DFT results

With transition-state theory on r²SCAN+rVV10, we obtain for the reaction O-H* + HfCpCl3 → O-Hf(C5H5)Cl2* + HCl (HfCpCl3 = trichloro(cyclopentadienyl)hafnium) on a-SiO2 with a surface OH coverage of 4.1 per nm² (lateral cell area 1.45 nm², under 10 Pa of gas) (remark: not checked against measurements; one patch of a glass that a learned potential made; the slab has a lower form) an E_A (Arrhenius) for volatile product desorption at 250 °C of 0.26 eV, a log10 of the pre-exponential of the product desorption step in s⁻¹ at 250 °C of 14.5 and a decadic logarithm of the rate constant for release of the gaseous product from the surface in s⁻¹ at 250 °C of 11.9.